Crystal & Symmetry & System & Functional & Debye temperature from elastic constants [K] & experiment \\
\hline
orthorhombic Al$_{4}$NP$_{2}$As & Amm2 & - & PET-OMAD-S (machine-learned potential) & 480.8 & - \\
rhombohedral BaMgPdCd & R3m & - & DFT (PBEsol) & 183.8 & - \\
trigonal Cd$_{4}$Zn$_{4}$S$_{7}$Se & P3m1 & - & DFT (PBEsol) & 259.2 & - \\
HgBe7S5Se3 & P3m1 & - & DFT (PBEsol) & 448.2 & - \\
orthorhombic La$_{2}$Sn$_{3}$SiSb$_{2}$ & Fmmm & - & DFT (PBEsol) & 225.3 & - \\
trigonal YTiAu$_{2}$Ge$_{2}$ & P3m1 & - & DFT (PBEsol) & 266.1 & - \\
cubic Ir$_{2}$Si & Fm$\bar{3}$m & - & DFT (PBEsol) & 299.8 & - \\
trigonal LiTlO$_{2}$ & P3m1 & - & DFT (PBEsol) & 270.5 & - \\
orthorhombic Hf$_{2}$TiSi$_{6}$ & C222 & - & DFT (PBEsol) & 529.2 & - \\
RbScTe2 & P63/mmc & - & DFT (PBEsol) & 203.1 & - \\
monoclinic Zn$_{5}$S$_{2}$SeTe$_{2}$ & Cm & - & DFT (PBEsol) & 273.3 & - \\
tetragonal WPt$_{2}$Ni & I4/mmm & - & DFT (PBEsol) & 362.6 & - \\
rhombohedral Rb$_{3}$SbTe$_{3}$ & R3m & - & DFT (PBEsol) & 120.4 & - \\
orthorhombic MgRuGa & Cmcm & - & HSE06 hybrid DFT & 387.6 & - \\
γ-TiAl & P4/mmm & - & DFT (PBEsol) & 559.9 & - \\
orthorhombic TiNb$_{2}$Mo$_{3}$ & Cmm2 & - & HSE06 hybrid DFT & 337.9 & - \\
hexagonal ScRhGa & P$\bar{6}$m2 & - & DFT (PBEsol) & 288.2 & - \\
monoclinic Cu$_{2}$ZnCdV$_{2}$O$_{8}$ & C2/m & - & PET-MAD-S 1.6 (machine-learned potential) & 409.2 & - \\
rhombohedral Ca$_{2}$PCl & R$\bar{3}$m & - & DFT (PBEsol) & 352.0 & - \\
orthorhombic Hf$_{2}$SnNbO$_{8}$ & Cmm2 & - & DFT (PBEsol) & 490.3 & - \\
monoclinic Y$_{2}$VFeO$_{2}$Se$_{4}$ & C2/m & - & SevenNet-0 (machine-learned potential) & 312.0 & - \\
monoclinic Cr$_{2}$Ta$_{2}$C$_{3}$ & C2/m & - & DFT (PBEsol) & 589.8 & - \\
trigonal ordered Ga$_{0.625}$Al$_{0.375}$Sb & P3m1 & - & DFT (PBEsol) & 262.2 & - \\
orthorhombic SrMg$_{4}$InPd$_{2}$ & Immm & - & SevenNet-0 (machine-learned potential) & 218.4 & - \\
orthorhombic TaCu$_{5}$ & Cmmm & - & DFT (PBEsol) & 309.3 & - \\
orthorhombic FeS$_{2}$ & - & under 4 GPa pressure & DFT (PBEsol) & 743.5 & FeS2 (Pa-3) at ambient pressure: Debye temperature 645 K (from Debye-type fit to thermal expansion) \\
monoclinic Mg$_{5}$S$_{2}$SeTe$_{2}$ & Cm & - & PET-OMat-S (machine-learned potential) & 255.9 & - \\
tetragonal EuZn$_{2}$GaSi & I4mm & - & DFT (PBEsol) & 350.5 & - \\
CsRb2MgI5 & Immm & - & DFT (PBEsol) & 107.7 & - \\
K2HgBr2Cl2 & C2/m & - & DFT (PBEsol) & 148.0 & - \\
orthorhombic Sr$_{2}$CdO$_{3}$ & Imm2 & - & r2SCAN meta-GGA & 409.4 & - \\
LaLuO3 & P63/mmc & - & DFT (PBEsol) & 372.9 & - \\